| crystal | space group | system | method | result |
|---|---|---|---|---|
| BaSn2Cl6 | C2/m | 119Sn Mössbauer spectrum | r2SCAN+rVV10 | isomeric shift of Sn referred to CaSnO3 or SnO2 3.73 mm/s; Sn quadrupole splitting 1.16 mm/s; EFG tensor eigenvalue Vzz for Sn -14.0 ×10²¹ V/m²; quadrupole asymmetry parameter for tin 0.03 |
| rhombohedral Cr8 Cu1 Fe2 Ni1 S16 | R3m, #160 | - | r2SCAN | K/G 2.68; longitudinal speed of sound 5.95 km s⁻¹; speed of sound (transverse waves) 2.97 km s⁻¹; average sound speed v_avg 3.33 km s⁻¹; Debye temperature 384 K; minimum lattice contribution to the thermal conductivity 0.99 W m⁻¹ K⁻¹ |